DFT results

With r²SCAN + SOC + Boltzmann transport with a constant mean free path, we obtain for Ti2Ni-type Mg2Pd (crystal structure from r2SCAN) (remark: the same calculation in r2SCAN missed its lab check) an ordinary Hall effect (OHE) coefficient at 295 K (weak field, negative for electrons) of -0.341 ×10⁻¹⁰ m³/C.